Computed values

Pb-substituted perovskite SrTiO₃ (6 Pb on Sr sites per 8 formula units), one quasi-random cell, stress-free, space group P4mm, pseudocubic axes a ≤ b ≤ c by PBEsol on r²SCAN+rVV10 geometries (remark: not checked against measurements) => mean Born effective charge of Pb along a 3.66 e, mean Born effective charge of Pb along b 3.66 e, mean Born effective charge of Pb along c 3.56 e, mean Born effective charge of Sr along a 2.76 e, mean Born effective charge of Sr along b 2.76 e, mean Born effective charge of Sr along c 2.61 e